Calculated properties

Hf6CoSb2 (P-62m), element: Co by PBEsol, harmonic → PBEsol rms displacement of Co along one axis at 298 K 0.079 angstrom